Simulation summary

[r²SCAN-D4//ωB97X-D3(BJ)] gaseous FeCp, name: (cyclopentadienyl)iron (remark: a ground state's spin is unsure): vertical ionization energy = 6.86 eV, adiabatic ionization energy = 6.67 eV
[DFT (r2SCAN)] InGaZnO4 in the amorphous phase, O atom (bonded to 2 In, 1 Ga and 1 Zn; 3.11 Å from the defect) at an O vacancy holding one H (charge +1; as H on metal; the missing O was bonded to 1 In, 1 Ga and 1 Zn; nearest metals Zn at 1.9 Å, Ga at 2.0 Å, In at 2.2 Å, Ga at 2.6 Å and Ga at 2.9 Å) (remark: not checked against measurements; a learned potential made the glass; without the cell's charged background, about 0.2 eV higher per unit of positive charge; with the core hole its sign may differ): initial-state O 1s binding-energy shift (relative to its element's mean in the defect-free film) = 0.08 eV, initial-state O 1s binding-energy shift (relative to the same atom without the defect) = 0.06 eV